Calculated properties

Br1 Cl1 H2 O2 Pb1 Sr1 [#8] by AM05 -> volume 18.8 Å³ per atom
B4 V1 Zr1 [#191], (2,2) superlattice by SCAN -> density of states within about 0.4 eV of the Fermi level 0.254 states/eV per atom
As2 In2 K1 O1 Rb1 [#8] by r2SCANh -> calculated band gap 1.71 eV
C1 Ge4 Si5 [#160], uniaxially strained by -3% along [0001] by GGA-PBEsol -> calculated band gap 0.00 eV
Bi1 Ca3 Ga6 Sb2 [#12] by GGA-PBEsol -> volume 22.6 Å³ per atom
Cd2 Pb1 S3 [#186] by LDA -> calculated band gap 1.27 eV
Heusler TiFe2Sn [Fm-3m] by PBEsol+DMFT -> largest lasting moment of a d shell in the paramagnet 0.140 μB, largest instantaneous moment of a d shell 1.677 μB, mass enhancement of the quasiparticles 1.498
Au1 Cd5 Pd2 [#65] by r²SCAN (remark: without LO-TO splitting) -> highest zone-center phonon 170 cm⁻¹